| compound | space group | functional | remark | energy relative to the Pm-3n phase [meV atom⁻¹] |
|---|---|---|---|---|
| Ti3Te | P63/mmc | r2SCAN+rVV10 | doubtful: it includes the strain energy of another functional's geometry | 82.82 |
| RhNb3 | Fm-3m | RPA@r2SCAN | - | 48.03 |